{"compound": "Al2B5N7", "space_group": "C2", "system": "Al-site Pb, substituted fraction x = 1/6", "method": "r2SCAN", "lattice constant a [Å]": 8.743, "lattice constant b [Å]": 3.891, "lattice constant c [Å]": 6.104, "mean distance from the doped site to its 4 nearest neighbours [Å]": 2.104, "change in volume per atom [%]": 3.993}
{"compound": "Ni2VGe", "system": "slab model of the (010) surface, around 8 Å in thickness, indices relative to the ordered structure's axes", "method": "PBEsol", "lattice constant a [Å]": 5.031, "lattice constant b [Å]": 5.191, "mean distance to the nearest neighbour [Å]": 2.378, "height between the outermost atoms [Å]": 6.114}
{"compound": "Zr2HfSc", "space_group": "P4/mmm", "system": "Hf-site Y, substituted fraction x = 1/8", "method": "r2SCAN", "lattice constant a [Å]": 4.544, "lattice constant c [Å]": 4.544, "mean distance from the doped site to its 12 nearest neighbours [Å]": 3.296, "change in volume per atom [%]": 1.216}
{"compound": "Mg2GeO4", "space_group": "Fd-3m", "system": "Lu substituting for Mg, 1 in 8", "method": "r2SCAN", "lattice constant a [Å]": 8.398, "mean distance from the doped site to its 6 nearest neighbours [Å]": 2.173, "change in volume per atom [%]": 5.556}
{"compound": "GaCd2AgS2Se2", "space_group": "Pm", "method": "r2SCAN", "lattice constant a [Å]": 6.832, "lattice constant b [Å]": 4.084, "lattice constant c [Å]": 7.293}
{"compound": "Pb3CdSn2Se6", "space_group": "P1", "method": "HSE06", "lattice constant a [Å]": 4.277, "lattice constant b [Å]": 7.450, "lattice constant c [Å]": 11.37}
{"compound": "Zn2BaB2O6", "space_group": "P-1", "system": "Zn-site Ag, substituted fraction x = 1/6", "method": "r2SCAN", "lattice constant a [Å]": 4.988, "lattice constant b [Å]": 5.116, "lattice constant c [Å]": 6.952, "mean distance from the doped site to its 4 nearest neighbours [Å]": 2.245, "change in volume per atom [%]": 0.278}
{"compound": "ZrHfSe3Te", "space_group": "P-3m1", "system": "Se-site Br (site 1 of 3), substituted fraction x = 1/18", "method": "r2SCAN+D3(BJ)", "lattice constant a [Å]": 3.806, "lattice constant c [Å]": 25.55, "mean distance from the doped site to its 3 nearest neighbours [Å]": 2.848, "change in volume per atom [%]": 0.078}
{"compound": "Al6CuPtRu", "space_group": "P4mm", "method": "r2SCAN", "lattice constant a [Å]": 4.288, "lattice constant c [Å]": 8.229, "density [g/cm³]": 5.724, "mean distance to the nearest neighbour [Å]": 2.528, "mean distance from Cu to its 10 nearest neighbours [Å]": 2.566}
{"compound": "Fe4Al3B2", "space_group": "P4/mmm", "method": "r2SCAN", "lattice constant a [Å]": 8.011, "lattice constant c [Å]": 2.770}
{"compound": "Co3TeO6", "space_group": "R3", "system": "Al substituting for Co (site 3 of 3), 1 in 12", "method": "PBEsol", "remark": "not the ground state", "lattice constant a [Å]": 5.116, "lattice constant c [Å]": 13.80, "mean distance from the doped site to its 6 nearest neighbours [Å]": 1.950, "change in volume per atom [%]": -0.358}
{"compound": "K3OI", "space_group": "Pm-3m", "system": "I-site Br, substituted fraction x = 1/7", "method": "PBEsol", "lattice constant a [Å]": 5.228, "mean distance from the doped site to its 12 nearest neighbours [Å]": 3.659, "change in volume per atom [%]": -0.829}
{"compound": "Zn2CdMgS4", "space_group": "I-42m", "system": "S-site O, substituted fraction x = 1/20", "method": "r2SCAN", "lattice constant a [Å]": 5.504, "lattice constant c [Å]": 11.16, "mean distance from the doped site to its 4 nearest neighbours [Å]": 2.093, "change in volume per atom [%]": -2.576}
{"compound": "SnNi3", "space_group": "P63/mmc", "system": "Sn-site Co, substituted fraction x = 1/6", "method": "r2SCAN", "lattice constant a [Å]": 5.197, "lattice constant c [Å]": 4.184, "mean distance from the doped site to its 12 nearest neighbours [Å]": 2.538, "change in volume per atom [%]": -2.401}
{"compound": "NbCo", "space_group": "P2/m", "method": "r2SCAN", "lattice constant a [Å]": 4.647, "lattice constant b [Å]": 2.746, "lattice constant c [Å]": 6.795, "density [g/cm³]": 9.084, "mean distance to the nearest neighbour [Å]": 2.584, "mean distance from Co to its 12 nearest neighbours [Å]": 2.695}
{"compound": "PdV2", "space_group": "Fd-3m", "system": "Pd-site Cd, substituted fraction x = 1/8", "method": "r2SCAN", "lattice constant a [Å]": 6.924, "mean distance from the doped site to its 16 nearest neighbours [Å]": 2.927, "change in volume per atom [%]": 1.440}
{"compound": "Zn2LaBaSi2", "space_group": "P-3m1", "system": "Ba-site Rb, 11.1% Rb doping", "method": "r2SCAN", "lattice constant a [Å]": 4.270, "lattice constant c [Å]": 9.374, "mean distance from the doped site to its 12 nearest neighbours [Å]": 3.603, "change in volume per atom [%]": 0.246}
{"compound": "Cd3SeTe2", "space_group": "Cc", "system": "Se-site Br, substituted fraction x = 1/6", "method": "r2SCAN", "lattice constant a [Å]": 7.909, "lattice constant b [Å]": 13.69, "lattice constant c [Å]": 7.917, "mean distance from the doped site to its 4 nearest neighbours [Å]": 2.937, "change in volume per atom [%]": 2.097}
{"compound": "Pt14RhW", "space_group": "P4/mmm", "method": "r2SCAN", "lattice constant a [Å]": 5.578, "lattice constant c [Å]": 7.811}
{"compound": "CrTaTi", "space_group": "Imma", "method": "r2SCAN", "lattice constant a [Å]": 4.854, "lattice constant b [Å]": 5.307, "lattice constant c [Å]": 7.097, "density [g/cm³]": 10.20, "mean distance to the nearest neighbour [Å]": 2.618, "mean distance from Ti to its 12 nearest neighbours [Å]": 2.749}
{"compound": "PdNi4S8", "space_group": "F-43m", "method": "r2SCAN", "lattice constant a [Å]": 9.540, "density [g/cm³]": 4.572, "mean distance to the nearest neighbour [Å]": 2.266, "shortest distance between two atoms [Å]": 2.255}
{"compound": "Ga3N2P", "space_group": "Cm", "system": "N-site Si (site 3 of 4), substituted fraction x = 1/12", "method": "r2SCAN", "lattice constant a [Å]": 12.75, "lattice constant b [Å]": 3.462, "lattice constant c [Å]": 8.200, "mean distance from the doped site to its 4 nearest neighbours [Å]": 2.304, "change in volume per atom [%]": 4.174}
{"compound": "ZnAuCsTe2", "space_group": "Cmme", "system": "Au-site Hg, 12.5% Hg doping", "method": "r2SCAN", "lattice constant a [Å]": 6.652, "lattice constant b [Å]": 14.67, "lattice constant c [Å]": 7.273, "mean distance from the doped site to its 2 nearest neighbours [Å]": 2.958, "change in volume per atom [%]": 1.018}
{"compound": "Cd5Pb3S6Te2", "space_group": "Cm", "system": "S-site As (site 2 of 6), substituted fraction x = 1/12", "method": "r2SCAN", "lattice constant a [Å]": 29.51, "lattice constant b [Å]": 4.320, "lattice constant c [Å]": 7.281, "mean distance from the doped site to its 4 nearest neighbours [Å]": 2.638, "change in volume per atom [%]": 0.100}